| compound | space group | case | functional | remark | result |
|---|---|---|---|---|---|
| SiO2 (amorphous, surface OH: 4.1 nm⁻²) | - | band of the bend of OH bonded to Si (mixed with the Si-O stretch of OH bonded to Si; motion of the slab's own bonds; the lower in wavenumber of 2 such; 2 modes per cell) at the reacting site after the step O-H* + O-Ru(C5H5)* → (O)2Ru* + CpH (earlier: RuCp2 binds at O-H and loses Cp as CpH), cell area 1.5 nm² | DFT-PBEsol | such values missed their lab check in r2SCAN+rVV10; one small patch, and a learned potential made the glass; the product may have lower forms | intensity-weighted mean harmonic frequency 844 cm-1 |
| HF-mediated Si–O bond scission in the SiO2 model cluster Si(OH)2F-OSi(OH)3 in water | - | 2 extra explicit H2O, [etchant] = 1 M, associative pathway | PBE0-D3(BJ)/SMD//B3LYP-D4 | this method missed its lab check | Gibbs free energy of the reactant complex relative to the separated reactants at 25 °C 8.0 kJ mol⁻¹; Gibbs free energy of the first transition state (Si-F bond formation and H transfer) relative to the separated reactants at 25 °C 42.0 kJ mol⁻¹; Gibbs free energy of the first intermediate (adduct) relative to the separated reactants at 25 °C 30.0 kJ mol⁻¹; ΔG of TS2 vs. separated reactants (H transfer, 25 °C) 39.2 kJ mol⁻¹; G_rel of intermediate 2 (adduct, 25 °C, reference: reactants at infinite separation) 36.3 kJ mol⁻¹; Gibbs free energy of TS3 (Si-O bond cleavage) relative to the separated reactants at 25 °C 41.3 kJ mol⁻¹ |
| monoclinic ZrO2 | P21/c | Pb substitutional on Zr (Pb_Zr), charge +1, spin 1/2, about C1 symmetry, nucleus: O with 2 Zr at 2.08 to 2.13 Å, 1 O at 2.31 Å and 1 Pb at 2.49 Å, with the most spin | r2SCAN on HSE06 geometries | - | e²qQ/h for ¹⁷O -9.34 MHz; spin-up minus spin-down electron count in the atom's Voronoi cell 0.502 electrons |
| Ru2Si | Pnma | unsupported (010) film with a thickness of 0.8 nm, made, thickness of 4 atomic planes | PBEsol + non-self-consistent spin-orbit coupling on rescaled r2SCAN geometries | - | N(E_F) 0.550 states/(eV atom) |
| formation of PtH(GeH3)Cl2(CO)2 from PtCl2(CO)2 and GeH4 by gas-phase oxidative addition | - | - | ωB97M-V//ωB97X-D3(BJ) | this method missed its lab check on transition metals' reaction enthalpies | heat of reaction ΔH at 298 K 19.2 kJ mol⁻¹; Gibbs free energy of reaction at 100 °C and 1 bar 67.3 kJ mol⁻¹; Gibbs free energy of reaction at 200 °C and 1 bar 80.8 kJ mol⁻¹; Gibbs free energy of reaction at 300 °C and 1 bar 94.3 kJ mol⁻¹; Gibbs free energy of reaction at 400 °C and 1 bar 107.6 kJ mol⁻¹ |
| diamond cubic Si | - | pair made of a B substitutional and the Ni interstitial (B_Si–Ni_i), charge 0, spin 1/2, about Cs symmetry, nucleus: Ni with 1 B at 2.10 Å and 7 Si at 2.44 to 2.77 Å, part of the defect and with the most spin | DFT-HSE06 | transition-metal guests' couplings missed their lab check; the orbital term is left out, and may be large | ⁶¹Ni anisotropic hyperfine coupling (A_∥ − A_iso)/2 -74.9 MHz |
| a-Si3N4 with 4.3 NH2/nm² and 4.3 NH/nm² | - | etch step (*N)2(*NH)Si(NH2) + HF(g) + H2O(g) → (*N)(*NH)SiF(NH2) + *NH + H2O(g) (HF breaking the Si-N back bond (to *N), with H2O as the proton's relay), Si site with initial Si-N bond lengths of 1.71, 1.71, 1.81 and 1.85 Å, cleavage of the 1.81 Å bond, 1.16 nm² surface cell | RPBE//r2SCAN+rVV10 | not checked against measurements; its edge-sharing tetrahedra may be unusually reactive; one patch of a glass that a learned potential made; one site of one small amorphous model; the surface is metastable, as it has a lower form | reaction energy from separated reactants to separated products -0.57 eV; final-state energy relative to the separated reactants (products still adsorbed) -0.68 eV |
| amorphous InGaZnO4 | - | O atom (neighbours Zn at 2.07 Å (which has 5 O), In at 2.09 Å (4 O), In at 2.12 Å (5 O), Zn at 2.13 Å (4 O); 2.48 Å from the defect) at an O vacancy holding one H (charge 0; as H on metal; the missing O was bonded to 2 In and 1 Zn; nearest metals In at 2.0 Å, In at 2.0 Å, Zn at 2.2 Å, Ga at 2.9 Å and Ga at 3.0 Å) | HSE06 on r2SCAN geometries | not checked against measurements; a learned potential made the glass; it may ionize in a larger cell; this form is never the stable one in HSE06 | contact hyperfine parameter for O-17 -29.0 MHz; principal ¹⁷O hyperfine coupling constant of smallest magnitude -18.4 MHz; ¹⁷O hyperfine principal value (intermediate in magnitude) -18.5 MHz; oxygen-17 principal hyperfine parameter A of largest magnitude -50.1 MHz |
| ZrSi2 | Cmcm | W substitutional on Zr (W_Zr), Δμ_i ≤ 0 and vacancy E_f ≥ 0 as the only bounds on the rich limits, no limits from other compounds | DFT-r2SCAN | not checked against measurements | heat of solution of bulk tungsten at the Zr-rich limit 2.56 eV; heat of solution of bulk tungsten at the Si-rich limit 0.98 eV |
| amorphous oxide of In and Zn in the atomic ratio 1:3 | - | In atom (bonded to 5 O; to 6 O without the defect; 2.73 Å from the defect) at an O vacancy (charge +2; the missing O was bonded to 3 In and 1 Zn; nearest metals In at 2.0 Å, Zn at 2.3 Å, In at 2.4 Å, In at 2.7 Å and In at 3.5 Å) | DFT-r2SCAN | not checked against measurements; a learned potential made the glass; includes a lasting rearrangement of the glass; without the cell's charged background, about 0.2 eV higher per unit of positive charge; with the core hole its sign may differ | In 1s binding energy shift in the initial-state approximation, relative to the In mean in the pristine film 0.03 eV; In 1s binding energy shift without final-state effects, relative to the same atom in the absence of the defect 0.04 eV |
| cubic Y2O3 | Ia-3 | N on O's site next to a vacancy of O, charge 0, C1 symmetry | PBEsol at r2SCAN's lattice | - | mean separation of the defect's nitrogen atom from 4 neighbouring yttrium atoms 2.248 Å |
| a-HfO2 functionalized with OH at 6.7 groups/nm² | - | surface Hf atom (bonded to 6 O, and to O of the adsorbate; 3.3 Å below the adsorbate-free surface's top heavy atom) beside intact adsorbed Co(CO)3(NO), θ = 0.84 nm⁻² | r2SCAN on r2SCAN+rVV10 geometries | one small patch, and a learned potential made the glass; less sure, as electrons probably drifted into a level that the hole pulls down | Bader charge of Hf with the core hole (hole charge included) 2.76 e |
| orthorhombic (Pca2_1) ZrO2(001) ferroelectric capacitor with Ti-terminated TiN(111) electrodes at zero bias | - | 8 cation planes thick, rock-salt TiN strained to fit the film, abrupt single-domain model, polarization counted from cubic fluorite, with 1/2 N added for each outermost cation at its top interface | PBEsol on r2SCAN+rVV10 geometries | not checked against measurements | energy difference between polarization states (up minus down) -0.25 J m⁻² |
| Ti5Si3 | P63/mcm | interstitial Sb (Sb_i) diffusion | optB86b-vdW on r2SCAN geometries | not checked against measurements | migration energy along [001] 2.95 eV; upper bound on the migration barrier for three-dimensional diffusion 6.41 eV; formation energy of the highest transition state for Sb migration, referenced to bulk Sb 3.37 eV; ΔE (true interstitial − most stable form, on a host atom's site) 0.93 eV; activation energy for migration as a true interstitial, with no stop on a host atom's site 2.03 eV |
| gas-phase ion-pair formation e⁻ + SbPhCl2 → SbPhCl⁺ + Cl⁻ + e⁻ | - | - | CCSD(T)//ωB97X-D3(BJ) | not checked against measurements | thermodynamic energy threshold E_thr at 0 K 7.25 eV |
| amorphous In-Ga-Zn oxide (In:Ga:Zn = 1:4:1) | - | Ga atom (neighbours O at 1.84, 1.85, 1.87 and 1.91 Å; nearest metal Ga at 3.09 Å; 3.48 Å from the defect) at an O vacancy with one H 4.3 Å away (charge 0; as H on metal; the missing O was bonded to 3 Ga; the metals nearest to the vacant site are Ga at 1.7 Å, Zn at 2.0 Å, In at 2.1 Å, Ga at 3.1 Å and Zn at 3.4 Å) | HSE06 on r2SCAN geometries | not checked against measurements; a learned potential made the glass; this method's Ga and In couplings were 30 to 70% too small in two measured radicals; the isotropic part lacks core polarization; this form is never the stable one in HSE06 | ⁶⁹Ga isotropic hyperfine coupling constant 31.1 MHz; smallest-magnitude principal value of the ⁶⁹Ga hyperfine tensor 28.9 MHz; gallium-69 principal hyperfine parameter A of intermediate magnitude 29.2 MHz; principal ⁶⁹Ga HFCC (largest in magnitude) 35.1 MHz |
| amorphous In-Ga-Zn oxide (In:Ga:Zn = 1:3:2) | - | Ga atom (bonded to 4 O; to 5 O without the defect; 3.29 Å from the defect) at an O vacancy (charge 0; the missing O was bonded to 2 In, 1 Ga and 1 Zn; nearest metals In at 1.8 Å, Zn at 1.9 Å, In at 2.3 Å, Zn at 3.2 Å and Ga at 3.2 Å) | DFT-r2SCAN | such values missed their lab check; a learned potential made the glass; includes a lasting rearrangement of the glass | C_Q(⁷¹Ga) 13.5 MHz; asymmetry parameter η of the electric field gradient tensor 0.45 |
| gas-phase reaction between RuH2(PF3)4 and CH3 yielding RuH(PF3)4 and CH4 by abstraction | - | - | r2SCAN-D4//ωB97X-D3(BJ) | the same calculation in ωB97M-V missed its lab check on activation energies | enthalpy of the doublet transition state relative to the separated reactants at 298 K -5.5 kJ mol⁻¹ |
| Ti diffusion along the fcc Rh Σ3[1-10](111) STGB | - | - | RPBE | the same calculation in r2SCAN missed its lab check | migration barrier of the Ti_Rh–V_Rh complex in the [1-10] direction 1.67 eV; migration barrier of the Ti_Rh–V_Rh complex in the [11-2] direction 1.67 eV |
| amorphous indium gallium zinc oxide with an atomic ratio of In:Ga:Zn = 10:1:1 | - | O atom (bonded to 4 In; 2.53 Å from the defect) at an O vacancy (charge +2; the missing O was bonded to 2 In and 1 Ga; nearest metals Ga at 1.3 Å, In at 2.4 Å, In at 2.5 Å, Zn at 2.9 Å and In at 3.3 Å) | LAK on r2SCAN geometries | such values missed their lab check; a learned potential made the glass; includes a lasting rearrangement of the glass | NQCC C_Q for ¹⁷O 2.93 MHz |
| sublimation 1/2 Zr2(C6H15NSi)2(NMe2)4(s) → ZrC10H27N3Si(g) (C6H15NSi has SMILES CC[Si]([N-2])(CC)CC) | - | molecular crystal, sp. gr. P21/c, Z(primitive) = 2, assumed isotypic with the Ti analogue | rev-vdW-DF2 | this method missed its lab check on differences between like compounds; probably too high, as the crystal has no thermal expansion or disorder | ΔS_sub(298 K, 1 bar) 258 J/(mol K) |
| Ga vacancy with added 2 H near the interface of Al2O3 on As-terminated In0.5Ga0.5As(001) | - | at a depth of 5.4 Å in In0.5Ga0.5As, measured from interface 1 between its upper As-terminated (001) face and Al2O3 | TASK | one site in one model; shallow levels aren't counted | defect charge q stable over the whole In0.5Ga0.5As bandgap -1 e |
| an extra In atom in amorphous La2O3 | - | mean over cells' lowest sites | r2SCAN+rVV10 on r2SCAN geometries | not checked against measurements; a learned potential made the glass | (3+/+) CTL above the VBM 1.56 eV |
| amorphous oxide of Ga and Zn in the atomic ratio 5:1 | - | Ga atom (neighbours O at 1.88, 1.88 and 1.94 Å; H at 1.61 and 2.03 Å; nearest metal Ga at 3.00 Å; 1.61 Å from the defect) at an O vacancy holding two H (charge +1; as two H on metals; the missing O was bonded to 2 Ga and 1 Zn; nearest metals Ga at 1.8 Å, Ga at 2.2 Å, Zn at 2.3 Å, Ga at 2.9 Å and Ga at 3.2 Å) | HSE06 on r2SCAN geometries | a learned potential made the glass; the structure isn't a minimum in HSE06; this form is never the stable one in HSE06 | s-projected atomic spin population (PAW sphere) -0.010 electrons; p-orbital spin population in the atom's PAW sphere 0.001 electrons; d component of the site-projected spin magnetisation (PAW sphere) 0.022 electrons |
| MgZnSe2 | P-4m2 | As interstitial (As_i), ordered phase of the alloy | DFT-HSE06 | the guest may have taken a host atom's site | shortest As–Se separation, defect charge +3 2.40 Å; shortest As–Se separation, defect charge +2 2.41 Å |
| HfN | Fm-3m | unsupported (100) film with a thickness of 0.45 nm, made, 2-monolayer film, J ∥ [011], 300 K | DFT-r2SCAN | not checked against measurements | Sharvin conductance per unit width 7.66 G₀/nm; ballistic conductance normalised to cross-sectional area 1.32 ×10¹⁵ S/m²; Sharvin conductance per unit area relative to the bulk value 1.14; conductivity normalised by its bulk value at the same constant τ 0.815 |
| uncharged 180° domain wall in the SnS-prototype SnGeTe2 monolayer with germanium and tellurium above and tin and tellurium below | - | wall begun between two rows, 2 walls / 10 cells | DFT (LDA) | not checked against measurements; the wall may be at a saddle, and functionals differ widely | domain-wall energy per unit length (negative when stripes are favoured) 19.45 meV/Å; DW thickness via the steepest gradient between neighbouring rows 10.8 Å; polar displacement ratio u_max/u_0 (peak between walls over uniform layer) 0.93 |
| amorphous oxide of In and Ga in the atomic ratio 1:5 | - | O atom (of a hydroxyl; neighbours Ga at 1.90 Å (which has 4 O), Ga at 2.06 Å (5 O); H at 0.977 Å; 0.98 Å from the defect) at interstitial H (charge +1; as a hydroxyl; nearest metals Ga at 2.4 Å, Ga at 2.6 Å, Ga at 2.9 Å, Ga at 2.9 Å and In at 3.1 Å), convolved with a 1 eV broadening function, energies calibrated on the observed peak of ZnO | r2SCAN with a full core hole | not checked against measurements; a learned potential made the glass; includes a lasting rearrangement of the glass | peak photoabsorption cross section in the single-peaked O K-edge spectrum 1.47 Mb |
| CH3OH(a) → CH3(a) + OH(a), CoSi2(110), Co/Si termination | - | - | harmonic transition-state theory on RPBE//rev-vdW-DF2 | - | lg(k_fwd/s⁻¹) at 200 °C 2.7; lg(k_fwd/s⁻¹) at 300 °C 4.8; lg(k_fwd/s⁻¹) at 400 °C 6.2; log10(k_rev/s⁻¹) at 300 °C, per site at unit coverages -5.7; log10 of the reactive sticking probability at 300 °C -10.4 |
| β-Ga2O3 | C2/m | Ca on Ga's site next to a vacancy of Ga, on the Ga site with 4 O neighbours at a mean 1.84 Å and the Ga site with 6 O neighbours at a mean 2.00 Å, net spin 1 μB at charge -1 and 0 μB at charge -2 | DFT-r2SCAN | one charge is never the lowest (negative U); the carrier changes its orbital on the way; the host also self-traps holes; such barriers missed their lab check, and real ones can be far lower | Marcus hole-capture barrier, q = -2 0.01 eV |
| Si–Si bond oxidation in Si(SiH3)(OH)2-SiH3 (Si cluster model) by aqueous HO2⁻ | - | 2 extra explicit H2O, [etchant] = 1 M, multistep oxidation pathway | r2SCAN-D4/SMD//B3LYP-D4 | this method missed its lab check; the change with temperature is unreliable | lg(k/s⁻¹) per bond from Eyring theory at 80 °C and c(etchant) = 1 mol/L 9.0 |
| N2H4* → NH2NH* + H* on ethylbenzene-precovered Ru(10-15) (1.8 molecules/nm²) | - | 1.69 nm² cell, PhEt: ethylbenzene | RPBE//rev-vdW-DF2 | not checked against measurements | reaction energy with each species adsorbed separately -0.38 eV |